Calculated properties

compound & case & theory & remark & result \\
\hline
Ti(NEtMe)4 adsorbed on α-cristobalite SiO2(101) with 4.9 single silanols per nm² & undissociated, 0.61 molecules/nm² & ωB97M-V//r2SCAN+rVV10 & the same calculation in r2SCAN+rVV10 missed its lab check; at best metastable, as a reacted form is lower in r2SCAN+rVV10 & adsorption energy (negative if bound) -1.19 eV \\
HfF4(100) & reaction Hf* + 4 F* + SiCl4(g) → Hf vacancy + HfF3Cl(g) + SiFCl3(g) at a top Hf atom (originally bonded to 6 F), 1.52 nm² cell & ωB97M-V//r2SCAN+rVV10 & r2SCAN+rVV10 missed its lab check on which materials etch & net reaction energy per atom removed 3.34 eV \\